PBEsol on HSE06 geometries gives Mg on Hf's site next to Si on Hf's site in monoclinic HfO2 [P21/c] (charge -1, spin 1/2, about C1 symmetry) (remark: this charge is never the stable one) a total hafnium spin population of -0.01 electrons, a total magnesium spin population of 0.00 electrons, a total oxygen spin population of 1.01 electrons and a total silicon spin population of 0.00 electrons.